First-principles data

We ran r2SCAN on rhombohedral Ga2Al2PBi3 [R3m, no. 160] and found that its calculated density is 6.074 g/cm3, its average distance from each atom to its closest neighbor is 2.603 Å, its lattice constant a is 4.349 Å, its lattice constant c is 42.63 Å and its Bi-site bond length averaged over the 4 nearest neighbours is 2.712 Å. When tetragonal lead(IV) sulfide [I4/mcm, no. 140] (+3.6% uniaxial strain parallel to [100]) is calculated with r2SCAN, the volume is 24.0 Å3/atom. When tetragonal tantalum tetratelluride [P4/mcc, no. 124] ([110]–[001] shear strain: +2.25%) is calculated with r2SCAN+D3(BJ)-ATM, the energy difference ΔE with respect to the unstrained lattice is 0.609 meV per atom and the shear stress component is 0.309 GPa. When triclinic ZrAuF6 [P-1, no. 2] is calculated with r2SCAN+D3(BJ), the lattice constant a is 4.941 Å, the b is 5.178 Å, the lattice constant c is 5.774 Å, the calculated density is 5.528 g/cm3 and the average distance from each atom to its closest neighbor is 2.025 Å. We ran AM05 on hexagonal HfMoNi6 [P-6m2, no. 187] and found that its volume is 11.8 Å3/atom. When rhombohedral ordered RuGe0.25Si0.75 [R3, no. 146] (P = 8 GPa) is calculated with r2SCAN, the lowest optical-branch frequency at the BZ center (negative for an imaginary mode) is 159.6 cm-1, the isotropic average of the lattice thermal conductivity tensor at 300 K is 13.77 W/(m K), the κ_lat ⊥ c at 300 K is 13.34 W/(m K), the κL along the c axis at 300 K is 14.63 W/(m K) and the isotropic average of the lattice thermal conductivity tensor at 300 K in the absence of isotopic disorder is 14.25 W/(m K). We ran SOGGA on monoclinic Zn6S5O [Pm, no. 6] and found that its volume is 17.7 Å3/atom. When tetragonal BaPtGa3 [I4mm, no. 107] is calculated with PBEsol, the lowest optical-branch frequency at the BZ center (negative for an imaginary mode) is 72.65 cm-1. When monoclinic CrAu5 [P2/m, no. 10] is calculated with r2SCAN+rVV10 (remark: not the ground state), the average DOS within approximately ±0.2 eV of the Fermi level is 0.325 states/eV per atom, the spin polarization P close to the Fermi level is 2.33 % and the maximum spin magnetic moment on a single atom is 3.964 μB. When ZrHfAg [P4/nmm] is calculated with rev-vdW-DF2, the volume is 20.5 Å3/atom. We ran PBEsol on trigonal ordered Ge0.25Si0.75 [P3m1, no. 156] and found that its volume is 20.6 Å3/atom. We ran HSE06 on monoclinic CaCdBi2S4Br2 [C2/m, no. 12] (remark: doubtful: it includes the strain energy of another functional's geometry) and found that its ΔH_mix relative to CaBiS2Br (C2/m) and CdBiS2Br (C2/m) is -12.87 meV per atom. We ran PBEsol on tetragonal BaNiSnGe2 [I4mm, no. 107] and found that its volume is 21.4 Å3/atom. We ran MACE-MPA-0 (machine-learned potential) on cubic ScAgZnAl [F-43m, no. 216] (+3% equibiaxial strain in (001)) and found that its lowest optical-branch frequency at the BZ center (negative for an imaginary mode) is 106.3 cm-1. We ran HSE06+D3(BJ) on trigonal ordered In0.5Ga0.5S0.25Te0.75 [P3m1, no. 156] and found that its formation energy from the elements is -0.44 eV atom⁻¹. When monoclinic La2Al2Se [C2/m, no. 12] is calculated with r2SCAN, the volume is 27.0 Å3/atom. When CeFeCoP2 [I-4m2] is calculated with optB86b-vdW (remark: doubtful: it includes the strain energy of another functional's geometry), the ΔH_mix relative to CeFe2P2 (I4/mmm) and CeCo2P2 (I4/mmm) is 11.35 meV per atom. When Ta2Si [I4/mcm] (+2.4% biaxial strain in the (110) plane, other dimensions held) is calculated with PBEsol (remark: without LO-TO splitting), the top zone-centre optical mode is 402 cm-1. When rhombohedral FeHfF6 [R-3m, no. 166] is calculated with r2SCAN, the calculated density is 4.346 g/cm3, the average distance from each atom to its closest neighbor is 2.007 Å, the lattice constant a is 5.738 Å, the lattice constant c is 14.00 Å and the Hf-site bond length averaged over the 6 nearest neighbours is 2.001 Å. When TaMo2Pt [Ama2] is calculated with PBEsol, the volume is 15.8 Å3/atom. When orthorhombic BaCu4As2 [Cmmm, no. 65] (P = 15 GPa) is calculated with optB86b-vdW, the average DOS within approximately ±0.2 eV of the Fermi level is 0.348 states/eV per atom. We ran HSEsol on BaN2 [C2/c] and found that its theoretical band gap is 0.00 eV. We ran PBEsol on Ir2Zn3 [R-3m] and found that its lowest optical-branch frequency at the BZ center (negative for an imaginary mode) is 66.48 cm-1. When tetragonal ordered Hf0.25Zr0.25Ti0.5N [I4/mmm, no. 139] is calculated with r2SCAN, the volume is 10.8 Å3/atom.